Simulation summary

wurtzite aluminum nitride, boron atom occupying an aluminum lattice site complexed with a lithium atom occupying an aluminum lattice site, q = -1, point group C1 / RPBE at r2SCAN's lattice (remark: further local modes may be missing) / mean B–N distance (defect B to 2 N neighbours): 1.619 Å / mean Li–N distance (defect Li to 3 N neighbours): 1.956 Å
BN (F-43m), interstitial B, charge +1, D2d symmetry / PBEsol at r2SCAN's lattice / mean B–N distance (defect B to 2 N neighbours): 1.429 Å